Computed values

[r²SCAN] TiVWMo3 (P21/m): width of the energy range where the principal components of Re ε differ in sign = 0.00 eV, average interband ε₂ between 800 and 2500 nm = 55
[r²SCAN] TiVTc2 (Fm-3m): reflectivity for light of wavelength 450 nm = 58 %, reflectivity for light of wavelength 550 nm = 55 %, reflectivity for light of wavelength 633 nm = 59 %, reflectivity for light of wavelength 650 nm = 59 %
[r²SCAN] Sc-Mg-Rh-In compound ScMgRhIn3 (Pmma, No. 51): ω_p = 3.35 eV, rms electron group velocity at E_F = 5.69 ×10⁵ m/s, resistivity–mean free path product (ρλ) = 26.0 ×10⁻¹⁶ Ω m², minimum plasma frequency = 2.87 eV, maximum plasma frequency = 4.03 eV, product of resistivity and electron mean free path along the most favourable axis = 18.3 ×10⁻¹⁶ Ω m²
[r2SCAN+rVV10] InAtBr2 (C2/m): closest In–Br contact distance = 2.72 Å, closest In–At contact distance = 2.97 Å
[r2SCAN+rVV10] bismuth mercury bromide (BiHgBr5) (C2/c, No. 15): E above hull = 72 meV per atom, cohesion energy = 2.15 eV/atom, mass per unit volume = 5.58 g/cc, formation energy with SOC = -0.573 eV/atom
[r²SCAN] wurtzite aluminium arsenide (P63mc, No. 186): E(VB) − E(VB−1) = 0.00 eV
[r²SCAN] ordered CaMg0.75Zn0.25 (P4/mmm, No. 123): reflectivity for light of wavelength 450 nm = 57 %, reflectivity for light of wavelength 550 nm = 59 %, reflectivity for light of wavelength 633 nm = 60 %, reflectivity for light of wavelength 650 nm = 61 %
[r²SCAN] Y3PO3 (C2/m): volume per atom = 17.1 Å³ per atom